We ran a calculation of effective masses (r2SCAN on HSE06's structure, without spin-orbit coupling) on KBaSnTaO6 (space group F-43m) and found that its energy separation between the highest and second-highest valence bands at the VBM k-point is 0.00 eV.